DFT results

Cu$_{2}$Mg$_{4}$Y (10$\bar{1}$1) surface (space group R$\bar{3}$m, rhombohedral), d$_{slab}$ = 8.1 Å | r2SCAN+SOC | electron work function: 3.7 eV